A surface Ir atom (bonded to 9 Ir, and to O of the adsorbate; level with the adsorbate-free surface's top heavy atom) beside intact adsorbed SO2 on adsorbate-free Ir(111) (adsorbed at an areal density of 0.98/nm²) was studied in PBEsol ΔSCF on r²SCAN+rVV10 geometries, where its Fermi-referenced Ir 4f7/2 XPS binding energy calibrated to a single measured peak equals 60.66 eV and its ΔE_B(Ir 4f7/2) relative to the substrate line equals -0.15 eV. Within ωB97M-V//r²SCAN+rVV10, the reaction Ge-H* + GeH4 → Ge-GeH3* + H2 on H-covered Si0.5Ge0.5(100)-(2×1) in which both atoms of every dimer carry one H each (1.22 nm² of surface per supercell) (remark: r2SCAN+rVV10 missed its lab check on barriers; one random arrangement of the alloy) is found to have an activation energy from the adsorbed state of 2.40 eV and a transition-state energy relative to the separated reactants of 2.12 eV. One He atom in Al3O3N with an amorphous structure was studied in transition-state theory on r²SCAN on r²SCAN+rVV10 geometries (remark: not checked against measurements; a learned potential made the glass; uncertain by an order of magnitude or more; a real film may be far more permeable), where its decadic logarithm of the gas permeability coefficient in mol/(m s Pa), low-concentration limit, 25 °C, median of 5 model cells equals -47.3, its decadic logarithm of the gas permeability coefficient in mol/(m s Pa), low-concentration limit, 200 °C, median of 5 model cells equals -34.8 and its decadic logarithm of the gas permeability coefficient in mol/(m s Pa), low-concentration limit, 400 °C, median of 5 model cells equals -28.5. Within ωB97M-V//ωB97X-D3(BJ), the gas-phase protolysis In(CH3)3 + HCl → In(CH3)2Cl + CH4 is found to have an Eckart tunnelling correction κ for the highest-energy TS at 100 °C of 1.4, an Eckart tunnelling correction κ for the highest-energy TS at 200 °C of 1.2, an Eckart tunnelling correction κ for the highest-energy TS at 300 °C of 1.2 and an Eckart tunnelling correction κ for the highest-energy TS at 400 °C of 1.1. Within r²SCAN-D4//ωB97X-D3(BJ), the gas-phase dissociative electron attachment e⁻ + SiMe3(dmae) → SiMe2(dmae)⁻ + CH3 (dmae: 2-dimethylaminoethoxo) (remark: not checked against measurements) is found to have a thermodynamic threshold energy at 0 K of 2.82 eV. An O atom (bonded to 1 In, 2 Ga and 1 Zn; to 1 In and 2 Ga without the defect; 3.71 Å from the defect) at interstitial H (charge -1; as a hydroxyl; nearest metals In at 2.5 Å, In at 2.7 Å, Ga at 2.8 Å, In at 2.8 Å and In at 2.9 Å) in amorphous mixed oxide of indium, gallium and zinc in the atomic proportions 2:2:1 was studied in HSE06 on r²SCAN geometries (remark: such values missed their lab check; a learned potential made the glass; metals trap two of the electrons, and in HSE06 such forms are almost never as stable as charge +1), where its ¹⁷O QCC (C_Q) equals -2.63 MHz. Within r²SCAN+rVV10, the reaction SiH3CH3(g) → SiH2CH3* + H* (dissociative adsorption) at the two atoms of one dimer (bare Si and bare Si) on clean Si0.75Ge0.25(001)-2×1, strained to the lattice of Si (−1.0%) (2.36 nm² cell) (remark: this method missed its lab check on barriers; one random arrangement of the alloy) is found to have an activation barrier relative to the adsorbed state of 0.41 eV, a transition-state energy relative to the separated reactants of -0.26 eV, an E_a,rev of 2.02 eV and an overall energy barrier (largest rise from any state to a later one) of 0.41 eV. a hole-induced peroxide defect (self-trapped holes, net charge +2) in amorphous In-Ga-Zn oxide of atomic ratio In:Ga:Zn = 1:1:4 was studied in DD-PBE0 (remark: a learned potential made the glass; not checked against measurements, and a related check on crystals missed), where its standard deviation of the transition level ε(+2/0) over sites at the valence band maximum equals 0.25 eV and its inter-site SD of the +2/0 charge transition level (CTL) with respect to E_VBM, for sites at the top of the VB equals 0.23 eV. Within r²SCAN + Boltzmann transport, NiB [Cmcm] (remark: this method missed its lab check) is found to have an electron-phonon resistivity at 373 K along [100] of 15.9 μΩ cm, a ρ_b(373 K), phonon-limited of 12.7 μΩ cm, a c-axis phonon-limited resistivity at 373 K of 11.1 μΩ cm and an orientationally averaged phonon-limited resistivity at 373 K of 12.9 μΩ cm. O-vacancy defect near the interface between Si4O5N2 and Si(001) (3.4 Å from interface 2 in a-Si4O5N2, coordinated by 2 Si) was studied in HSE06 (remark: one site in one model), where its net magnetic moment (spin only) in charge state +2 equals 0.00 μB and its nearest Si–Si spacing across the vacancy for q = +2 equals 5.22 Å. an isolated pair of neutral S and Os atoms (lowest electronic state found, spin-unrestricted) was studied in scalar-relativistic r²SCAN, where its excess of α over β electrons at an interatomic distance of 1.3 Å equals 0.00, its excess of α over β electrons at an interatomic distance of 1.4 Å equals 0.00, its excess of α over β electrons at an interatomic distance of 1.5 Å equals 0.00, its excess of α over β electrons at an interatomic distance of 1.6 Å equals 0.00, its excess of α over β electrons at an interatomic distance of 1.8 Å equals 2 and its excess of α over β electrons at an interatomic distance of 2 Å equals 4. The metal with the most spin at interstitial H (charge 0; with a neutral H atom or a hole on O) in amorphous In-Ga-Zn oxide (In:Ga:Zn = 2:1:2) was studied in HSE06 on r²SCAN geometries (remark: a learned potential made the glass; the isotropic part lacks core polarization; such forms are almost never the stable ones; most sites ionize in HSE06), where its isotropic ⁶⁷Zn hyperfine coupling (mean over 6 sites where that is Zn) equals -30.0 MHz, its isotropic ⁶⁷Zn hyperfine coupling (lowest of 6 sites where that is Zn) equals -61.0 MHz, its isotropic ⁶⁷Zn hyperfine coupling (highest of 6 sites where that is Zn) equals 4.0 MHz and its scatter (1σ) of the isotropic ⁶⁷Zn hyperfine coupling (over 6 sites where that is Zn) equals 32 MHz. Within r2SCAN, antipolar orthorhombic (Pbca) ZrO2 with Ti on 6.25% of the cation sites (clamped to the polar phase's (111) plane at +1% biaxial strain, in its own lowest orientation, one quasi-random Zr30Ti2O64 cell) (remark: not checked against measurements) is found to have a shortest pseudocubic lattice parameter of 5.055 Å, an intermediate pseudocubic lattice parameter of 5.105 Å and a longest pseudocubic axis of 5.287 Å. Within LAK on r²SCAN geometries, an In atom (bonded to 6 O at 2.12 to 2.34 Å) in amorphous mixed oxide of indium, gallium and zinc in the atomic proportions 5:1:3 (sample 1, generated by quenching, no defect introduced) (remark: such values missed their lab check, which had only other elements; a learned potential made the glass) is found to have a quadrupole coupling constant C_Q of ¹¹⁵In of -107 MHz. Within B3LYP-D4/C-PCM, the GeH2(SiH3)-SiH3 + HO2⁻ reaction in aqueous solution (Ge–Si bond oxidation, SiGe cluster model) (microsolvated by 2 additional H2O, c(etchant) = 1 mol/L, oxidation in multiple steps) (remark: this method missed its lab check; ωB97M-V's barriers for Ge and SiGe are far above those from measured etch rates) is found to have a ΔG(lower → upper point) at T = 25 °C using the barrier-determining pair from ωB97M-V of 56.7 kJ/mol. Within r²SCAN + a Boltzmann size-effect model, L21 Cu2HfAl ((111) surface orientation, [10-1] transport direction, no grain boundaries, purely diffuse surface scattering) (remark: not checked against measurements; its bulk resistivity comes from a calculation that missed its lab check) is found to have a resistivity of a 5 nm wide square wire at 295 K of 39.7 μΩ cm, a resistivity of a 10 nm wide square wire at 295 K of 25.6 μΩ cm and a resistivity of a 20 nm wide square wire at 295 K of 18.8 μΩ cm. Within ωB97M-V//ωB97X-D3(BJ), the gas-phase dissociative ionization e⁻ + HfCpBr → HfBr⁺ + Cp + 2 e⁻ (remark: not checked against measurements; a ground state's spin is unsure; spin-contaminated) is found to have a thermodynamic threshold energy at 0 K of 11.61 eV. the reaction PO* → O* + P* on Al-terminated RuAl(100) was studied in harmonic transition-state theory on RPBE//rev-vdW-DF2, where its log10 of the forward rate coefficient in s⁻¹ at 200 °C equals 8.3, its log10 of the forward rate coefficient in s⁻¹ at 300 °C equals 9.1, its log10 of the forward rate coefficient in s⁻¹ at 400 °C equals 9.7 and its log10 of the reverse rate constant in s⁻¹ at 300 °C, per site at unit coverages equals 0.4. an Co adatom on Co(10-10) was studied in transition-state theory on RPBE (remark: the same calculation in r2SCAN+rVV10 missed its lab check on barriers), where its per-path rate constant for hopping in the direction with the second-lowest barrier at 25 °C equals 0.00096 s⁻¹, its per-path rate constant for hopping in the direction with the second-lowest barrier at 100 °C equals 1.2 s⁻¹, its per-path rate constant for hopping in the direction with the second-lowest barrier at 250 °C equals 3800 s⁻¹ and its per-path rate constant for hopping in the direction with the second-lowest barrier at 400 °C equals 330000 s⁻¹. Within r²SCAN+rVV10//rev-vdW-DF2, the reaction NiCl* + H* → Ni* + HCl* on Si-terminated NiSi2(111) (remark: this method puts whole depositions too far uphill) is found to have a ΔE_rxn (species adsorbed separately) of 1.35 eV. Within r²SCAN+rVV10, TiF4 adsorbed on bare NiSi(010), in the setting Pnma, whose b is the shortest axis (coverage 0.89 per nm², intact) (remark: not checked against measurements; partly dissociated, with a bond stretched by over 18%; the thin slab distorts; the surface is metastable, as it has a lower form) is found to have an E_ad (negative values indicate attraction to the surface) of -1.80 eV. Within PBE0-D3(BJ)//ωB97X-D3(BJ), the gas-phase dissociative ionization e⁻ + NbO(NH2)2 → NbO(NH2) + NH2⁺ + 2 e⁻ (remark: not checked against measurements) is found to have a thermodynamic threshold energy at 0 K of 15.51 eV. a single Mo interstitial in amorphous SiOₓ, x = 1.5 (mean of per-cell minimum-energy sites) was studied in PBEsol on r²SCAN geometries (remark: not checked against measurements; the glass is a bond-switching model; this method may prefer other sites; inside a band), where its ε(2+/0) − E_v equals -0.45 eV. aqueous-phase germanium–oxygen bond cleavage by HCl in germanium modeled as the GeH(GeH3)2–OH cluster (associative reaction path, 1 M etchant as a preformed complex, 3 added explicit waters) was studied in r²SCAN-D4/SMD//B3LYP-D4 (remark: this method missed its lab check), where its effective activation Gibbs energy at 25 °C (maximum rise above the lowest preceding minimum, reactants included) equals 21.6 kJ/mol and its base-10 logarithm of the per-bond Eyring rate in s⁻¹ at 25 °C and a pre-associated etchant concentration of 1 mol L⁻¹ equals 9.0.